Computed values

ωB97M-V//ωB97X-D3(BJ) gives gaseous La(OAc)3 (name: tris(acetato)lanthanum) (remark: the ion is at best metastable) a La 6s share of the extra electron's orbital in the relaxed anion of 39 %, a La 5d share of the extra electron's orbital in the relaxed anion of 23 %, a share of the extra electron's orbital in the relaxed anion that lies outside the free atoms' occupied shells of 33 % and a root-mean-square radius of the extra electron's orbital in the relaxed anion of 3.2 Å.